Computed values

ordered AlAs0.5P0.5 (space group P-4m2), Ge_Al defect, 1-in-16 replacement by mBJ (remark: doubtful: the moment doesn't fit the electron count, so bands are partly filled on this k-mesh) => net spin moment of the cell 0.854 μB, largest spin moment on one atom 0.134 μB
SnGeSb4Te8 (space group P2/m), nanosheet, 2L by optB86b-vdW => electron affinity 4.40 eV
AlBaSiH (space group P3m1), Sn_Al defect, (0001) biaxial strain ε_∥ = +0.5% (ordered-cell indexing), 1 of 9 sublattice sites by WC (remark: doubtful: it includes the strain energy of another functional's geometry) => substitution energy 0.81 eV
Zn2PBr (space group R3m), S_P defect, (0001) biaxial strain ε_∥ = +1% (ordered-cell indexing), 1 of 7 sublattice sites by GGA-PBE => lattice constant a 4.025 Å, lattice constant c 21.88 Å, mean distance from the doped site to its 4 nearest neighbours 2.385 Å, change in volume per atom -0.222 %